Crystal	Symmetry	System	Method	Remark	Result
cubic MnTa	Pm-3m	(110) facet, slab thickness = 6.4 Å	optB88-vdW	-	E_vac − EF 4.49 eV
tetragonal Sn4Se5	I4/m	-	r2SCAN	-	atomic volume 27.6 A^3/atom
monoclinic GaPd6Ca2	C2/m	(001) facet, slab thickness = 5.9 Å	r2SCAN+D3(BJ)-ATM	doubtful	E_vac − EF 4.79 eV
Al3CuRu2	-	(010) slab, ~12 Å thick ({110} of the parent cubic lattice)	BLYP	-	E_vac − EF 4.35 eV
Sr2Ag4GaSn3	C222	Sb substituting for Sn (4-fold site), 1 in 9	r2SCAN	doubtful: it includes the strain energy of another functional's geometry	substitution energy -0.27 eV
orthorhombic PtNi3La2Ge4	C222	-	SOGGA	-	density of electronic states g(E) within roughly 0.4 eV on either side of the Fermi level 0.622 states/eV per atom
monoclinic HgCsFCl2	P21/m	-	DD-PBE0	-	computed largest Eg near the Fermi energy 5.412 eV; computed energy gap between occupied and unoccupied states 5.412 eV
fluorite-type In2Pt	-	Cu atom occupying an In lattice site (Cu(In)), site fraction 1/16	r2SCAN	-	density of electronic states g(E) within roughly 0.4 eV on either side of the Fermi level 0.380 states/eV per atom